Computed values

a-InGaZnO$_{4}$ at a low density of 5.24 g/cm³, O atom (bonded to 2 In, 1 Ga and 1 Zn; 2.69 Å from the defect) at an O vacancy (charge 0; the missing O was bonded to 2 In and 2 Zn; nearest metals In at 2.1 Å, In at 2.1 Å, Zn at 2.5 Å, Zn at 2.6 Å and Ga at 3.7 Å) | HSE06 on r2SCAN geometries (remark: such values missed their lab check; a learned potential made the glass; includes a lasting rearrangement of the glass) | quadrupole coupling C_Q of ¹⁷O: 3.11 MHz